DFT results

Calculations on an O atom (bonded to 2 Ga and 1 Zn; 3.84 Å from the defect) at an O vacancy with one H 3.9 Å away (charge -1; as H on metal; the missing O was bonded to 3 Ga; the metals nearest to the vacant site are Ga at 1.3 Å, Ga at 1.5 Å, Zn at 1.8 Å, Zn at 3.2 Å and Zn at 3.3 Å) in gallium zinc oxide (amorphous, 1 Ga per 1 Zn) with r2SCAN (remark: such values missed their lab check; a learned potential made the glass; metals trap two of the electrons) yield a quadrupole coupling C_Q of ¹⁷O of 4.92 MHz and a field-gradient asymmetry η of 0.43.
Calculations on the etch step (*O)2SiF2 + F(g) → (*O)SiF3 + *O• (F• breaking the Si-O back bond, from the Si side) on SiO2(0001) (α-quartz) bearing 9.7 F nm⁻² (1.44 nm² cell) with r²SCAN+rVV10 yield a Si-F distance at the transition state (a bond that the reaction forms) of 1.90 Å, a Si-O distance at the transition state (a bond that the reaction breaks) of 1.66 Å and a lower bound on the transition state's imaginary frequency of 232 cm-1.
Calculations on acid-promoted aqueous hydrolysis of the B–N linkage in B(NH2)2–NHB(NH2)2 by H3O⁺, a cluster model for boron nitride (3 further explicit waters, etchant at 1 mol/L, associative path) with LC-ωPBE-D3(BJ)/SMD//B3LYP-D4 (remark: this method missed its lab check; in ωB97M-V/SMD it lies below a neighboring minimum, so is no barrier from that side) yield a Gibbs energy of the fourth transition state relative to the separated reactants (H transfer, 25 °C) of -37.9 kJ/mol and a Gibbs energy of the fifth transition state relative to the separated reactants (H transfer, 25 °C) of -37.7 kJ/mol.
With r2SCAN, we obtain for Fe_Zr in rock-salt ZrN (space group #225) (remark: not checked against measurements) a relaxation volume of -3.3 Å³, a local moment on the solute of 3.2 μB, a change in the total moment from the defect of 3.2 μB, a slope of the formation energy with tensile biaxial strain in the (001) plane of 85 meV/% and a slope of the formation energy with tensile strain under uniaxial stress along [100] of 35 meV/%.
Calculations on the reaction MoO2(acac)2* → MoO2(CH3C(O)CHC(CH2)O)(acac)* + H* on Mo(321) precovered with 16.2 B per nm² (1.67 nm² cell, acac: acetylacetonate) with r²SCAN+rVV10//rev-vdW-DF2 (remark: the same calculation in rev-vdW-DF2 missed its lab check on clean surfaces' barriers) yield an activation barrier from the adsorbed reactant of 0.97 eV and an energy of the transition state relative to the gas-phase reactant of -3.88 eV.
Calculations on an unsupported 6-cation-layer ZrO2 (101) slab cleaved from the tetragonal P42/nmc phase (indexed on a 3.6 × 3.6 × 5.2 Å cell, bare, doped with 1 N for O and 1 F for O per 45 Å² cell, dopants in the outermost cation layer) with one-shot HSE06 on r²SCAN+rVV10 orbitals and geometries (remark: the same calculation in r2SCAN+rVV10 missed its lab check) yield a segregation energy from the film's middle (negative if favorable) of -0.954 eV per N.
Calculations on a Zn atom (bonded to 4 O; 3.82 Å from the defect) at interstitial H (charge +1; as a hydroxyl; nearest metals Zn at 2.3 Å, Ga at 2.4 Å, Zn at 2.5 Å, Ga at 2.7 Å and Ga at 3.2 Å) in gallium zinc oxide (amorphous, 2 Ga per 1 Zn) with r2SCAN (remark: not checked against measurements; a learned potential made the glass; includes a lasting rearrangement of the glass; without the cell's charged background, about 0.2 eV higher per unit of positive charge; with the core hole its sign may differ) yield an initial-state Zn 1s binding-energy shift (relative to its element's mean in the defect-free film) of 0.50 eV and an initial-state Zn 1s binding-energy shift (relative to the same atom without the defect) of 0.11 eV.
Calculations on the formation of Ni(NO)* and cyclo[CCHCHCHCH]* from Ni(cyclo[CCHCHCHCH])(NO)* on the NiAl(100) surface terminated by Al atoms with r²SCAN+rVV10//rev-vdW-DF2 (remark: this method puts whole depositions too far uphill; an adsorbate's ring lies on the surface, and has nearly left its metal) yield a reaction energy (each species adsorbed separately) of 0.26 eV.
With rev-vdW-DF2//r²SCAN+rVV10, we obtain for the reaction O-H* + SiI4 → O-SiI3* + HI (first ligand exchange) on hydroxylated α-Al2O3(0001) with 15.3 bridging OH per nm² (1.37 nm² cell) (remark: r2SCAN+rVV10 missed its lab check on barriers) an activation barrier (from the adsorbed state) of 1.20 eV, a transition-state energy (relative to the separated reactants) of 0.59 eV, a reverse barrier (from an intermediate) of 1.43 eV and an overall barrier (largest rise from any state to a later one, desorption included) of 1.20 eV.
Calculations on B on Ga's site next to Mn on Ga's site in wurtzite GaN (space group P63mc) (charge -1, spin 5/2, about C1 symmetry, nucleus: Mn with 4 N at 2.07 to 2.12 Å, part of the defect and with the most spin) with HSE06 yield a net spin on the atom (in its Voronoi cell) of 4.576 electrons, a net s spin on the atom (in its PAW sphere) of 0.029 electrons, a net p spin on the atom (in its PAW sphere) of 0.071 electrons and a net d spin on the atom (in its PAW sphere) of 4.309 electrons.
Calculations on a normal Si–O bond near the SiO2/GaN interface on the (1-100) face (1.3 Å into the amorphous SiO2 from interface 1, total charge 0, reaction: among the atoms of Si-O + a free H atom, a step that forms O-H) with r2SCAN (remark: one path at one site in one model; not checked against measurements) yield an energy of the initial state relative to the neutral site alone and a free H atom of 0.00 eV.
Calculations on the etch step (*Ge)GeH2(OH) + HF(g) + H2O(g) → *GeH + GeH2F(OH)(g) + H2O(g) (HF breaking the last Ge-Ge back bond, with H2O as the proton's relay) on Ge(111) surface with each topmost Ge atom bonded to one H atom (1.25 nm² cell) with HSE06-D3(BJ)//r²SCAN+rVV10 (remark: r2SCAN+rVV10 missed its lab check on barriers) yield an activation barrier (from the adsorbed state) of 1.70 eV, a transition-state energy (relative to the separated reactants) of 0.70 eV, a reverse barrier (from the adsorbed products) of 1.15 eV and an overall barrier (largest rise from any state to a later one, desorption included) of 1.70 eV.
With PBEsol on r²SCAN geometries, we obtain for one impact of a neutral 35 eV Ar atom on free monolayer of h-BN (incident along the normal, on a line that passes 0.71 Å from B at the top and 0.73 Å from N at the top, slab at 0 K, at the moment of the greatest force on the projectile) (remark: not checked against measurements; one trajectory, not a mean) a potential energy (relative to the slab at rest and the projectile far away) of 15.11 eV.
Calculations on a single Sb adatom on Pd(111) with PBEsol (remark: the same calculation in r2SCAN+rVV10 missed its lab check on barriers) yield a hopping diffusion barrier in the easiest direction of 0.140 eV.
Calculations on wurtzite ZnO with Na on 8.33% of the cation sites and Sc on 8.33% of the cation sites (stress-free, one quasi-random Zn40Na4Sc4O48 cell, uniform polarization reversal through the layered hexagonal structure) with r²SCAN+rVV10 (remark: this method missed its lab check; real films switch at far lower fields) yield an intrinsic coercive field from the path's steepest slope (forward) of 9.6 MV/cm and an intrinsic coercive field from the path's steepest slope (backward) of 7.6 MV/cm.
With ωB97M-V//ωB97X-D3(BJ), we obtain for the gas-phase dissociation Al(NMe2)3⁺ → Al(NMe2)2 + NMe2⁺ (rearranged) (remark: not checked against measurements) a dissociation energy at 0 K of 2.30 eV.
With r²SCAN molecular dynamics, we obtain for the recoil ejection of Al(OH) from the surface of AlN(10-10), with one OH on each top Al and one H on each top N (kick along the outward normal to the group Al(OH) as a whole, which has 3 Al-N bonds to the surface and whose Al lies 2.16 Å below the highest atom, 0.93 nm² cell at 0 K, one trajectory after a recoil of 15.55 eV) a kinetic energy of the Al(OH) along the normal (at 79.76 fs) of 0.97 eV and a kinetic energy of the Al(OH) along the normal (at 104.53 fs) of 0.94 eV.
Calculations on an isolated 1.24 nm thick (111) slab of TiSi2 (space group #70) (with a the shortest axis and c the longest, 20 atomic layers, both faces Si-terminated and cut 0.28 Å above the next Si layer, with 4.4 Cl atoms/nm² adsorbed in an ordered layer on the top face, 300 K, current along [1-10], by projection on atomic spheres) with r2SCAN yield a share of the ballistic conductance (on the adsorbed Cl) of 0.8 %, a share of the ballistic conductance (layer 1 from the top, Si) of 1.8 %, a share of the ballistic conductance (layer 2 from the top, Si) of 3.1 %, a share of the ballistic conductance (layer 3 from the top, Si) of 3.8 %, a share of the ballistic conductance (layer 4 from the top, Ti) of 12.0 % and a share of the ballistic conductance (layer 5 from the top, Ti) of 11.2 %.
With r2SCAN, we obtain for F_O–P_Si in zircon-type HfSiO4 (charge -4, C1 symmetry, local vibrational mode: the 2nd highest of 3, mostly of atoms other than the defect's P and F, in a phonon gap) (remark: may lie within the host's longitudinal optical band) a share of the mode's kinetic energy (on an O 2.61 Å from the defect's F) of 0.42, a share of the mode's kinetic energy (on a Si 2.13 Å from the defect's P) of 0.05, a share of the mode's kinetic energy (on an O 2.41 Å from the defect's F) of 0.04, a share of the mode's kinetic energy (on a nearby O, the highest in share of 4 such) of 0.03, a share of the mode's kinetic energy (on a nearby O, the 2nd highest in share of 4 such) of 0.03 and a share of the mode's kinetic energy (on a nearby O, the 3rd highest in share of 4 such) of 0.03.
With HSE06, we obtain for m-ZrO2 (space group P21/c) with substitutional La at 3.12% and Sc at 3.12% of cation sites plus charge-compensating vacancies at 1.56% of O sites (stress-free, one quasi-random Zr30LaScO63 cell) (remark: not checked against measurements) a mean optical permittivity of 4.47.
With r²SCAN+rVV10, we obtain for a gain peak (mostly the O-H stretch of OH bonded to Hf and Zr) in the infrared difference spectrum (after less before, reacting groups only, field normal to the surface, 20 cm-1 line width) of the step O-H* + ZrCl4 → O-ZrCl3* + HCl on hydroxylated monoclinic HfO2(-111), with 2.3 terminal OH and 2.3 bridging OH per nm² (1.3 nm² cell) (remark: not checked against measurements; the product may have lower forms) an infrared intensity gained (per cell, as that of one line of the same height) of 1.3 km/mol.
With HSE06, we obtain for a Si dangling bond (backed by three Si, a centre of the Pb family) with B in place of the Si near the interface of Si4O5N2/Si(001) (0.9 Å into the Si from interface 1) (remark: one site in one model; this method missed its lab check) a transition level above valence band of Si (0/-1) of 0.75 eV.
With LAK on r²SCAN geometries, we obtain for an O atom (bonded to 2 Ga and 1 Zn; 3.50 Å from the defect) at interstitial H (charge -1; as a hydroxyl; nearest metals Ga at 2.5 Å, In at 2.7 Å, Ga at 2.9 Å, In at 2.9 Å and Ga at 3.1 Å) in amorphous oxide with a metal composition of In:Ga:Zn = 2:3:1 (remark: such values missed their lab check; a learned potential made the glass; metals trap two of the electrons, and in HSE06 such forms are almost never as stable as charge +1) a quadrupole coupling C_Q of ¹⁷O of 5.89 MHz.
With r²SCAN+rVV10, we obtain for Pca2₁ Hf0.75Zr0.25O2 with 3.12% Sr on cation sites, compensated by vacancies on 1.56% of O sites (stress-free, one quasi-random Hf23Zr8SrO63 cell, uniform polarization reversal with the polar and spacer layers swapping roles) a mean travel of the anions relative to the cations of 0.534 Å and an effective charge of an anion over its travel of -1.95 e.